Simulation summary

crystal  symmetry  system  method  remark  result
Be2KBO3F2  #155  V_K^{×} defect, supercell size: 36 atoms  PBEsol  -  mean radial displacement of the defect's first coordination shell (positive outward) 0.187 Å; maximum host-atom displacement 0.198 Å
Cu3AgO2  #166  (0001) surface, 6.2 Å thick film  PBE  -  theoretical band gap E_g 1.02 eV
Si2CGe  #160  -  GFN1-xTB (tight binding)  doubtful: it relaxed to a cell whose proportions differ from the given one's by over 8%  DOS near E_F (about ±0.4 eV) 0.115 states/eV per atom
WSeTe  #164  2D sheet, 2-layer stack  PBE+D3(BJ)  -  theoretical minimum direct band gap 1.475 eV
Mo3WSe8  #25  Mo_Se^{×} defect (site 1 of 4), supercell size: 24 atoms  rev-vdW-DF2  -  mean radial displacement of the defect's first coordination shell (positive outward) -0.064 Å; maximum host-atom displacement 0.071 Å
AlBN2  #8  (0 1 0) surface, 4.1 Å thick film  SevenNet-0 (machine-learned potential)  -  surface energy 1.82 J m⁻²
NbMoS4  P-3m1  As substituting for S (site 2 of 4), 4.17% As  LDA  -  DOS near E_F (about ±0.4 eV) 0.395 states/eV per atom
B2 CuPd  #221  Pd_Cu^{×} defect, supercell size: 32 atoms  PBE  doubtful  DOS near E_F (about ±0.4 eV) 0.704 states/eV per atom